DFT results

SrIn2O4 (space group Pnma) was studied in r2SCAN+rVV10, where its bulk modulus equals 151 GPa. Within DFT-PBEsol, Hf2TaMn3 (space group P-3m1) is found to have a bulk modulus of 203 GPa. Ni4H (space group Pm-3m) was studied in DFT (r2SCAN), where its bulk modulus equals 212 GPa. Within DFT (r2SCAN), Rh2BaSi2 (space group P2_1/c) is found to have a bulk modulus of 111 GPa.